GGA-PBEsol run on orthorhombic ordered Hf₀.₅Ti₀.₅Si (Cmmm, No. 65), pressurized to 20 GPa finished: calculated electronic band gap = 0.0 eV